DFT results

Q: What does r²SCAN+rVV10 give for substrate-free 1L 2H-WSe2 containing an intralayer Ti interstitial (remark: the same atoms are lower as another defect; not checked against measurements)?
A: The binding energy of the free neutral atom to the sheet (positive if bound) is 1.75 eV.

Q: What does r²SCAN+rVV10 give for isolated Se adatom on an unsupported 1T-HfSe2 monolayer (remark: depends on the cell's size; not checked against measurements)?
A: The binding energy of the free neutral atom to the sheet (positive if bound) is 1.66 eV.

Task: estimate the HSE06 result for substrate-free 1L 2H-WS2 containing an intralayer Co interstitial (remark: the same atoms are lower as another defect; not checked against measurements).
Answer: binding energy of the free neutral atom to the sheet (positive if bound) -3.02 eV

Task: estimate the HSE06 result for Te adatom on free-standing monolayer 2H-MoS2 (remark: not checked against measurements).
Answer: binding energy of the free neutral atom to the sheet (positive if bound) 0.68 eV